crystal	space group	case	theory	remark	result
Zr$_{2}$CoPt	Pmc2$_{1}$	-	HSE06	-	enthalpy of formation -0.64 eV atom⁻¹
Ga$_{4}$Al$_{2}$AsSb$_{5}$	C2	(100) face, 12.8 Å slab	HSE12s	-	ionization potential (IP) 5.09 eV
InAl$_{2}$PSb$_{2}$	P3m1	(11$\bar{2}$0) face, 4.3 Å slab	HISS	doubtful: this k-mesh is coarse for a metal	ionization potential (IP) 5.96 eV
beta-Ga$_{2}$Se$_{3}$	Cc	Cu incorporated on the Ga sublattice (site 2 of 2), 1-in-12 replacement	GAM	doubtful	net μ$_{spin}$ per cell 0.111 μB; max. atomic spin moment m$_{s}$ 0.064 μB
LaPd$_{4}$In$_{2}$	I4/mmm	(101) face, 13.1 Å slab	HSE06	-	electronic DOS in a window of about ±0.2 eV centered on the Fermi energy 0.370 states/eV per atom
Au$_{4}$GeSb$_{3}$	Pm$\bar{3}$m	-	AM05	-	electronic DOS in a window of about ±0.4 eV centered on the Fermi energy 0.445 states/eV per atom
In$_{8}$P$_{3}$AsSb$_{4}$	Pm	neutral As on the Sb site (site 1 of 4), supercell of 32 atoms	HSE06	-	computed energy gap between occupied and unoccupied states 0.016 eV
K$_{2}$Li$_{2}$ZrTe$_{4}$	C2	Sb incorporated on the Zr sublattice, 1-in-4 replacement	vdW-DF2	doubtful: it includes the strain energy of another functional's geometry	substitution energy E$_{sub}$ 3.43 eV
Fe$_{2}$Co$_{5}$Ni$_{2}$Si	P4/mmm	(110) face, 5.2 Å slab	PBEsol	-	work function φ 4.86 eV
Co$_{6}$GaAl$_{5}$	Cmmm	neutral Ga on the Al site (site 3 of 3), supercell of 36 atoms	r²SCAN	doubtful: the average over energy may be far from the value at the Fermi level itself, and can even change the other way	electronic DOS in a window of about ±0.4 eV centered on the Fermi energy 0.485 states/eV per atom
ZrVAt$_{6}$	P$\bar{3}$1m	-	MGGAC	-	max. atomic spin moment m$_{s}$ 2.599 μB
Zr$_{2}$Ni$_{2}$GaSb	I$\bar{4}$2d	-	r²SCAN	-	harmonic mean of the directional hole effective masses 0.774 m_0
AgCu$_{2}$Al	P4mm	neutral missing Cu atom (8-fold site), relative to the pure elements, supercell of 32 atoms	PET-OMat-S (machine-learned potential)	-	E$_{form}$ 0.70 eV
Mg$_{2}$CdHgSe$_{4}$	Cm	-	sX-LDA	doubtful: it includes the strain energy of another functional's geometry	MgCdSe$_{2}$–MgHgSe$_{2}$ mixing energy (Cm endmembers as reference) 0.230 meV/atom
LaCu$_{3}$P$_{2}$	C2/m	-	SOGGA	doubtful: it includes the strain energy of another functional's geometry	enthalpy of formation -0.67 eV atom⁻¹
Ba$_{4}$PtAg$_{2}$	P$\bar{1}$	neutral missing Ag atom, supercell of 35 atoms	r²SCAN	-	electronic DOS in a window of about ±0.4 eV centered on the Fermi energy 0.618 states/eV per atom
Ta$_{4}$MoS$_{3}$Se$_{7}$	Cm	Sb incorporated on the S sublattice (site 1 of 3), 1-in-9 replacement	LDA	doubtful: it includes the strain energy of another functional's geometry	substitution energy E$_{sub}$ 2.41 eV
Nb$_{6}$MoSn	Pm$\bar{3}$	neutral Nb on the Mo site, supercell of 32 atoms	HSE06	-	electronic DOS in a window of about ±0.4 eV centered on the Fermi energy 0.574 states/eV per atom
Zr$_{4}$Sn$_{4}$Fe$_{2}$CoNi	P4	-	PET-OMat-S (machine-learned potential)	-	VRH shear modulus G 60.91 GPa; polycrystalline Young's modulus (Hill) 154.6 GPa; maximum zone-centre phonon frequency ω$_{max}$ of the modelled cell 274.2 cm-1; Zr$_{2}$Sn$_{2}$FeCo–Zr$_{2}$Sn$_{2}$FeNi mixing energy (P4212 endmembers as reference) -0.287 meV/atom; ν (Hill average) 0.269; polycrystalline longitudinal sound velocity 4.862 km/s
MgCd4S2Se3	Cm	Zn substituting for Cd (site 2 of 4), 1 in 12	r2SCAN+D3(BJ)-ATM	-	computed width of the largest electronic gap close to E$_{F}$ 1.349 eV; computed energy gap between occupied and unoccupied states 1.349 eV
CrRh$_{2}$Sn	P4/mmm	Ru incorporated on the Rh sublattice, 1-in-16 replacement	LDA	doubtful: it includes the strain energy of another functional's geometry	substitution energy E$_{sub}$ 0.58 eV
KCuTe	P$\bar{6}$m2	(11$\bar{2}$0) face, 6.6 Å slab	HISS	-	ionization potential (IP) 4.88 eV
NbW$_{2}$MoS$_{8}$	Pm	nanosheet, 2 ML	r²SCAN	-	work function φ 6.00 eV
SrCaAg	C2/m	(001) surface, 14.5 Å film	MS-PBEl	-	work function φ 2.64 eV
YCuSe$_{2}$	P2$_{1}$/c	neutral missing Cu atom, supercell of 32 atoms	r²SCAN	-	average outward movement of the atoms coordinating the defect site -0.006 Å; displacement d$_{max}$ of the most displaced host atom 0.127 Å
Ca$_{3}$Bi$_{2}$Sb	P6$_{3}$/mcm	(10$\bar{1}$0) face, 14.3 Å slab	r²SCAN	doubtful	work function φ 3.88 eV
In$_{3}$Ga$_{4}$P$_{2}$As$_{5}$	Cm	-	r2SCAN+D3(BJ)-ATM	-	enthalpy of formation -0.41 eV atom⁻¹
Fe$_{6}$ZrGe$_{4}$	R$\bar{3}$m	(0001) face, 6.6 Å slab	SOGGA	not the ground state; doubtful: it includes the strain energy of another functional's geometry	E$_{surf}$ 1.97 J m-2
ZrNb2VN4	Imm2	-	PBEsol	-	electronic DOS in a window of about ±0.2 eV centered on the Fermi energy 0.418 states/eV per atom; VRH shear modulus G 186.0 GPa; polycrystalline Young's modulus (Hill) 465.5 GPa; ν (Hill average) 0.251; polycrystalline longitudinal sound velocity 8.495 km/s; polycrystalline shear wave velocity 4.896 km/s
L12 TiAl3	Pm-3m	Sn substituting for Ti, 1 in 8	PBEsol	-	substitution energy E$_{sub}$ 3.01 eV
MgSn$_{4}$ZnO$_{6}$	Cm	nanosheet, 1L	HSE06+D3	-	cleavage energy E$_{cl}$ 0.27 J m-2
ordered RuGe$_{0.5}$Sn$_{0.5}$	P4/mmm	-	MACE-MPA-0 (machine-learned potential)	without LO-TO splitting	highest-frequency Γ mode without LO–TO splitting 211 cm-1